DFT-r2SCAN run on indium monophosphide (InP) [F-43m], Te substituting for P at the (110) antiphase boundary, after shear displacement parallel to the boundary plane, starting from the ideal structure, defect charge q = +1 finished: Bader charge of Te (on the site nearest the fault plane) = -0.34 e, distance from Te to its nearest atom (on the site nearest the fault plane) = 2.506 Å, Bader charge of Te (far from the fault) = -0.68 e, distance from Te to its nearest atom (far from the fault) = 2.852 Å
DFT-r2SCAN run on Rh [Fm-3m], Te on Rh's site at the top of the slip by 1/6[11-2] on (111) finished: Bader charge of Te (on the site nearest the fault plane) = 0.43 e, distance from Te to its nearest atom (on the site nearest the fault plane) = 2.668 Å, Bader charge of Te (far from the fault) = 0.44 e, distance from Te to its nearest atom (far from the fault) = 2.723 Å, relaxation volume (far from the fault) = 6.0 Å³
DFT-r2SCAN run on copper (Cu) [Fm-3m], cleavage along a (111) plane doped with Te at Cu sites, 4.52 Te atoms/nm² (1 per 4 primitive surface cells), charge-neutral supercell, cleaved between atomic layers 2.06 Å apart, Te on the relaxed cleavage surface finished: Bader charge of Te = -0.26 e, shortest Te-Cu distance = 2.743 Å, height of Te above the outermost host atom = 1.07 Å
DFT-r2SCAN run on metallic silver (Ag) [Fm-3m], substitutional Te on the Ag site at the maximum of the generalized stacking fault energy (GSFE) curve for 1/6[11-2] slip on the (111) plane finished: Bader charge of Te (on the site nearest the fault plane) = -0.19 e, distance from Te to its nearest atom (on the site nearest the fault plane) = 2.917 Å, Bader charge of Te (far from the fault) = -0.18 e, distance from Te to its nearest atom (far from the fault) = 2.973 Å, relaxation volume (far from the fault) = 11.7 Å³
r2SCAN (VASP) run on carborundum (SiC) [P63mc], Te substituting for Si at the (0001) stacking fault, (4,1) in Zhdanov notation,, 4H polytype, Zhdanov notation read towards the Si face, charge state 0 finished: Bader charge of Te (on the site nearest the fault plane) = 1.2 e, shortest Te-C distance (on the site nearest the fault plane) = 2.078 Å, displacement of Te off its site (on the site nearest the fault plane) = 0.33 Å, Bader charge of Te (far from the fault) = 1.1 e, shortest Te-C distance (far from the fault) = 2.094 Å, displacement of Te off its site (far from the fault) = 0.36 Å
r2SCAN (VASP) run on indium monoantimonide (InSb) [F-43m], substitutional Te on the Sb site at the (111) intrinsic stacking fault, defect charge of +1 finished: Bader charge of Te (on the site nearest the fault plane) = -0.6 e, shortest Te-In distance (on the site nearest the fault plane) = 2.961 Å, displacement of Te off its site (on the site nearest the fault plane) = 0.00 Å, Bader charge of Te (far from the fault) = -0.6 e, shortest Te-In distance (far from the fault) = 2.959 Å, displacement of Te off its site (far from the fault) = 0.00 Å
DFT-r2SCAN run on molybdenum (Mo) [Im-3m], substitutional Te solute on the Mo site at a coherent (112) twin boundary finished: Bader charge of Te (on the site nearest the fault plane) = -0.69 e, distance from Te to its nearest atom (on the site nearest the fault plane) = 2.782 Å, Bader charge of Te (far from the fault) = -0.68 e, distance from Te to its nearest atom (far from the fault) = 2.784 Å, relaxation volume (far from the fault) = 4.0 Å³
DFT-r2SCAN run on indium mononitride (InN) [P63mc], Te substituting for N at an IDB*-type inversion domain boundary on (10-10), defect charge of +1 finished: Bader charge of Te (on the site nearest the fault plane) = -0.78 e, distance from Te to its nearest atom (on the site nearest the fault plane) = 2.659 Å, Bader charge of Te (far from the fault) = -0.74 e, distance from Te to its nearest atom (far from the fault) = 2.679 Å